Calculations on ordered Hf₀.₂₅Zr₀.₇₅Mo₂ (#160) with r2SCAN yield a σ_abs/V for a small spherical nanoparticle in water at λ = 400–700 nm of 8.8 μm²/μm³ and a σ_abs/V for a small spherical nanoparticle in water at λ = 700–1350 nm of 2.7 μm²/μm³.